{"compound": "monoclinic BiK₂Te₄Y", "space_group": "#10", "method": "GW (G0W0 from r2SCAN)", "calculated VBM–CBM gap [eV]": 2.48}
{"compound": "In4SSe", "space_group": "C2/m", "system": "+1% biaxial strain in the (001) plane", "method": "DFT-PBEsol", "calculated VBM–CBM gap [eV]": 0.00}
{"compound": "rhombohedral AlB", "space_group": "#160", "method": "DFT-HSE06", "calculated VBM–CBM gap [eV]": 0.00}
{"compound": "C15 Be₂Cu", "method": "DFT (LDA)", "calculated VBM–CBM gap [eV]": 0.00}
{"compound": "VTiSn2C4", "space_group": "P3m1", "system": "on the lattice of HfTiSn2C4", "method": "r2SCAN+rVV10", "calculated VBM–CBM gap [eV]": 0.00}
{"compound": "Ba2MoCuN", "space_group": "P4/mmm", "method": "DFT (LDA)", "calculated VBM–CBM gap [eV]": 0.00}
{"compound": "tetragonal AgCuSc₂", "space_group": "#123", "method": "HSEsol+SOC", "calculated VBM–CBM gap [eV]": 0.00}
{"compound": "trigonal S₂Se₂SnTi", "space_group": "#156", "method": "rVV10", "remark": "doubtful: the gap is so narrow that the bands may be crossed or inverted", "calculated VBM–CBM gap [eV]": 0.12}